First-principles data

Formula & Space group & System & Functional & Result \\
\hline
chromium(III) fluoride & R$\bar{3}$c & (01$\bar{1}$2) surface plane & r2SCAN+U & ionization potential (IP) 8.29 eV \\
CoC & Cmcm & - & r2SCAN+rVV10 & mean atomic volume 8.2 Å^3/atom \\
AlPO4 & P6222 & - & the RPA on two polymorphs & RPA correction to ΔE relative to the starting polymorph 0.0 meV atom⁻¹; ΔE$_{RPA}$ relative to the initial structure 0.0 meV atom⁻¹; additional stabilization from the RPA relative to the starting structure 0.0 meV atom⁻¹ \\
Cs$_{2}$PtH$_{6}$ & Fm$\bar{3}$m & - & r2SCAN & ρ$_{calc}$ 4.29 g cm⁻³; energy above the lowest-energy combination of other phases -97 meV atom⁻¹; cohesive energy per atom 2.82 eV atom⁻¹ \\